| formula | symmetry | case | functional | remark | result |
|---|---|---|---|---|---|
| Cs2RbTlCl4 | I4/mmm | - | SCAN+rVV10 | - | cell volume per atom 37.6 A^3/atom |
| ScOF | F4̄3m, #216 | - | r²SCAN | - | theoretical density 4.103 g/cm^3; mean NN distance 2.190 Å; unit-cell parameter a 5.058 Å; mean Sc-site bond distance (CN = 8) 2.190 Å |
| WMnCoGa | I4/mmm, #139 | - | MACE-MPA-0 (machine-learned potential) | - | ΔE_f -0.11 eV/atom |
| PdInO₂ | R3̄m, #166 | - | r²SCAN | - | c-axis resistivity–mean free path product 490.5 10⁻¹⁶ Ω m² |
| Mg₂ScCu | I4/mmm, #139 | - | r2SCAN+SOC | - | ΔE_f -0.14 eV/atom |
| PtN2O2 | R-3m | at 3 GPa | rVV10 | - | cell volume per atom 12.8 A^3/atom |
| Pt₃Cu₂Ge | Cmmm, #65 | - | PBEsol | - | average DOS within approximately ±0.2 eV of the Fermi level 0.314 states/eV per atom; arithmetic mean of the Voigt and Reuss shear moduli 65.77 GPa; aggregate Young's modulus Y (VRH) 179.4 GPa; Voigt-Reuss-Hill Poisson ratio ν_VRH 0.364; polycrystalline longitudinal sound velocity 4.403 km/s; speed of sound (shear waves, polycrystal) 2.037 km/s |
| GeSi₃ | P3m1, #156 | pressure: 2 GPa | r²SCAN | - | theoretical band-gap energy 0.56 eV |
| ScPt₂Zn | I4/mmm, #139 | under uniaxial strain of -1.5% in the [100] direction | LDA (VWN) | - | average DOS within approximately ±0.2 eV of the Fermi level 0.295 states/eV per atom; avg. Fermi velocity v_F 7.285 10⁵ m/s |
| Sc₄Ga₃N₇ | R3m, #160 | - | PBEsol | - | cell volume per atom 10.4 A^3/atom |
| Cu₂PtNi | Pmmm, #47 | - | LDA | doubtful: the average over energy may be far from the value at the Fermi level itself, and can even change the other way | average DOS within approximately ±0.2 eV of the Fermi level 1.299 states/eV per atom |
| Ta₃Te₄ | P6₃/m, #176 | - | PET-MAD-S 1.6 (machine-learned potential) | - | cell volume per atom 25.9 A^3/atom |